{"formula": "CaCl2-type CaBr2(001) surface", "sg": "Pnnm, No. 58", "case": "8.6 Å thick", "xc": "GGA-PBEsol", "average nearest-neighbor distance [Å]": 2.777, "distance between the top and bottom atomic planes of the slab [Å]": 6.840, "minimum distance between any two atoms [Å]": 2.755}
{"formula": "hexagonal Pt4Ge3Si3", "sg": "P-6m2, No. 187", "case": "neutral platinum interstitial (Pt_i), relative to the pure elements, supercell of 30 atoms", "xc": "PET-OMat-S (machine-learned potential)", "defect formation enthalpy ΔH_f [eV]": 1.55}
{"formula": "spinel ZnIn2O4", "sg": "Fd-3m, No. 227", "case": "neutral fluorine interstitial (F_i), 28-atom supercell", "xc": "DFT-LDA", "remark": "doubtful", "cell spin magnetic moment [μ_B]": 0.356, "largest on-site spin moment [μ_B]": 0.068}
{"formula": "InAlN2", "sg": "Cm", "case": "(010) surface, 6.6 Å film", "xc": "GGA-PBEsol", "E_vac − E_CBM [eV]": 4.29}
{"formula": "In2Ga2AlP5", "sg": "Imm2", "case": "(010) surface, 7.9 Å film", "xc": "HSE", "E_vac − E_CBM [eV]": 3.91}
{"formula": "Hf2SnSiO8", "sg": "I-4m2", "xc": "PBE+U+D3(BJ)-ATM", "remark": "doubtful", "orientationally averaged effective hole mass (harmonic average) [m_0]": 3.769}
{"formula": "monoclinic lithium cobalt oxide LiCo2O4", "sg": "P2/m, No. 10", "xc": "r²SCAN", "largest on-site spin moment [μ_B]": 0.527}
{"formula": "orthorhombic Zn3SSe2", "sg": "Cmc21, No. 36", "xc": "DFT-LDA", "theoretical bandgap energy [eV]": 1.43}
{"formula": "GaAl4As5", "sg": "Imm2", "case": "neutral As vacancy (next to 4 Al), 30-atom cell", "xc": "PBE+D4", "remark": "doubtful: the moment doesn't fit the electron count, so bands are partly filled on this k-mesh", "cell spin magnetic moment [μ_B]": 0.889, "largest on-site spin moment [μ_B]": 0.231}
{"formula": "rhombohedral MoSiC2(11-20) surface", "sg": "R3m, No. 160", "case": "9.3 Å thick", "xc": "GGA-PBE", "specific surface energy [J/m^2]": 1.82}
{"formula": "infinite-layer CaCuO2", "case": "neutral copper on the calcium site (CuCa), 32-atom supercell", "xc": "GGA-PBE", "average DOS within approximately ±0.4 eV of the Fermi level [states/eV per atom]": 0.253}
{"formula": "hexagonal CrMo3C2N2", "sg": "P-6m2, No. 187", "xc": "GGA-PBEsol", "remark": "without LO-TO splitting", "highest phonon wavenumber at q = 0 (without LO–TO splitting) [1/cm]": 734}
{"formula": "chalcopyrite AgGaSe2(110) surface", "case": "4.3 Å thick", "xc": "GGA-PBE", "average nearest-neighbor distance [Å]": 2.418, "distance between the top and bottom atomic planes of the slab [Å]": 3.314, "minimum distance between any two atoms [Å]": 2.365}
{"formula": "Hg5SSe4", "sg": "R3m", "case": "(11-20) surface, 6.5 Å film", "xc": "DFT-LDA", "ionization energy [eV]": 5.50}
{"formula": "rhombohedral TlPF6", "sg": "R-3m, No. 166", "case": "cadmium incorporated on the thallium sublattice (CdTl), (0001) biaxial strain ε_∥ = -1% (ordered-cell indexing), 1 of 4 sublattice sites", "xc": "HSE06@PBE", "remark": "doubtful", "theoretical maximum bandgap in the neighbourhood of the Fermi energy [eV]": 2.502}
{"formula": "monoclinic barium tantalum oxide BaTa3O6", "sg": "Cm, No. 8", "case": "neutral tantalum monovacancy (VTa), 30-atom supercell", "xc": "GGA-PBE", "average DOS within approximately ±0.4 eV of the Fermi level [states/eV per atom]": 0.310}
{"formula": "Sc2InN3", "sg": "I4/mmm", "case": "(110) surface, 6.9 Å film", "xc": "GGA-PBE", "ionization energy [eV]": 4.08}
{"formula": "Cs2MgCdBr6", "sg": "P-3m1", "case": "(10-10) surface, 19.7 Å film", "xc": "r²SCAN", "specific surface energy [J/m^2]": 0.10}
{"formula": "rhombohedral In2SeS", "sg": "R3m, No. 160", "xc": "DFT-LDA", "orientationally averaged effective hole mass (harmonic average) [m_0]": 0.149}
{"formula": "monoclinic SnGeSi4", "sg": "Cm, No. 8", "xc": "GGA-PBE", "remark": "doubtful: it includes the strain energy of another functional's geometry", "formation energy [eV/atom]": 0.17}
{"formula": "orthorhombic Cu-In-Al compound CuInAl(110) surface", "sg": "Fmmm, No. 69", "case": "8.8 Å thick", "xc": "GGA-PBE", "vacuum work function [eV]": 3.75}
{"formula": "trigonal Sn2Si3Ge5", "sg": "P3m1, No. 156", "xc": "AM05", "remark": "doubtful: it includes the strain energy of another functional's geometry", "formation energy [eV/atom]": 0.09}
{"formula": "trigonal indium gallium aluminum arsenide In3GaAl2As6", "sg": "P3m1, No. 156", "case": "bismuth incorporated on the indium sublattice (BiIn) (site 3 of 3), substituted fraction x = 1/9", "xc": "r²SCAN", "remark": "doubtful", "cell spin magnetic moment [μ_B]": 0.108, "largest on-site spin moment [μ_B]": 0.012}
{"formula": "orthorhombic Ta-Re compound TaRe(100) surface", "sg": "Cmmm, No. 65", "case": "6.3 Å thick", "xc": "DFT-LDA", "average DOS within approximately ±0.2 eV of the Fermi level [states/eV per atom]": 0.849}